Calculated properties

- a-HfO2 (6.7 OH/nm²), ZrCl4 adsorbed on a full inhibitor layer of aniline (bound by aniline + OH* → C6H6N* + H2O; 4.2 per nm²), less one molecule per cell,, lateral cell area: 1.19 nm²: transition-state theory on rev-vdW-DF2//r2SCAN+rVV10 (remark: not checked against measurements; one patch of a glass that a learned potential made; with estimated vibrations) Arrhenius activation energy of molecular desorption at 250 °C 1.29 eV, log10 of the first-order rate constant for molecular desorption in s⁻¹ at 150 °C 2.8, log10 of the first-order rate constant for molecular desorption in s⁻¹ at 250 °C 5.7, log10 of the first-order rate constant for molecular desorption in s⁻¹ at 350 °C 7.7
- bare TiN(100), H2 adsorbed on a full inhibitor layer of (dimethylamino)dimethyl(octyl)silane (bound by SiMe2(nOct)(NMe2) → SiC12H28N* + ½ H2; 1.1 per nm²), 1.78 nm² cell: RPBE//r2SCAN+rVV10 (remark: r2SCAN+rVV10 missed its lab check on layers' densities and losses; the reference surface relaxed to a lower form) adsorption energy of the intact molecule, negative when bound 0.28 eV